Simulation summary

- Si-terminated fluorite CoSi2(111) / CsCl-type IrAl(110) junction, listed from the bottom up, strained by up to 2.3%, each crystal's close-packed rows turned from the last one's by 9°: DFT (r2SCAN) (remark: an idealized interface) net Bader charge per area of the lower CoSi2 0.2 e/nm², net Bader charge per area of the upper IrAl -0.2 e/nm²